First-principles data

GaIn$_3$As$_2$Sb$_2$ on +0.9%-strained GaInAs$_2$ (cation first) / VASP (LAK) (remark: positive if it keeps its carrier in the second material) / valence band offset (VBO): -0.559 eV / conduction band discontinuity: 0.0552 eV
Ca$_4$Al$_3$Si$_3$ in P$\bar{3}$m1, #164, (0001)-oriented surface / r²SCAN / surface energy: 0.30 J/m²
NdPt$_4$Ge$_{12}$ in Im$\bar{3}$, #204 / r²SCAN (remark: 4f moments left out) / net magnetization: 0.00 Bohr magnetons per atom
Rb$_3$BS$_3$ in P2$_1$/c, #14 / r²SCAN+rVV10 / ΔE$_f$: -1.23 eV per atom
La$_2$CuNbO$_6$ in P2$_1$/c, #14 / an optimally tuned hybrid (PBE-based) / tuned fraction of short-range exact exchange: 28.5 % / Wannier spread Ω of the orbital used for tuning: 2.50 Å²
K$_2$BaTe$_2$ in P$\bar{3}$m1, #164, (01$\bar{1}$2)-oriented surface / r²SCAN+rVV10 / surface energy: 0.32 J/m²
4H polytype of SiC containing 10^17.5 Al dopant atoms/cm³ after growth at 1500 °C with anion share 1 / our DFT code (r²SCAN) (remark: an upper limit) / log10 of the compensating charge concentration in cm⁻³: 12
HoWSiB$_2$ in P2$_1$/m, #11 / r²SCAN / ΔE$_f$: -0.58 eV per atom
HfN on 1.8 nm HfO2 and 0.7 nm SiO2, cap plane with 2 Al, oxygen plane with 3 vacant, contact plane with 4 vacant / PBEsol rigid separation / work per unit area to separate the interface into two free surfaces: 7.14 J/m²
KVO$_2$(OH)$_2$ in Fdd2, #43 / HSE06 / calculated minimum direct band gap: 5.40 eV
Si: silicon with 3 C, 1 O and 1 H added, in charge state −1, structure 78bf70 / our DFT code (PBEsol) / energy relative to the initial configuration: -2.76 eV
NV⁻ in (+2, +0.6, 0)%-strained diamond / r²SCAN hyperfine tensor / dipolar hf parameter b (¹³C, C1): 28.9 MHz
B$_4$AsP$_3$ in I$\bar{4}$2m, #121 / r²SCAN / net magnetization: 0.00 Bohr magnetons per atom
BaPtP in P$\bar{6}$m2, #187, (11$\bar{2}$1)-oriented surface / r²SCAN / surface energy: 0.72 J/m²
Ag with 0.14% Sn, 25 nm grains and Σ5(310) boundaries / PBE / segregation energy (E$_{segr}$): -0.257 eV
orthorhombic lithium aluminum diselenide in Pna2_1, orthorhombic, As on the Se site / the study of a defect (r²SCAN, against HSE06's band edges) / defect formation energy at mid-gap under the most favorable growth conditions: 1.09 eV